Within rVV10, an atomically thin sheet of Nb1 Sb1 Se4 in P2/m, no. 10 (1L nanosheet) is found to have a workfunction of 5.36 eV.
Within GGA-PBEsol, a (010) slab of Si2 Ti1 Zr1 in Pmn2₁, no. 31 (13.5-Å-thick slab) is found to have a workfunction of 2.65 eV.